Task: estimate the MACE-MPA-0 (machine-learned potential) result for Ba4GaTaO8 (#12) (under uniaxial strain of +1.2% in the [100] direction).
Answer: average volume per atom 16.4 Å^3/atom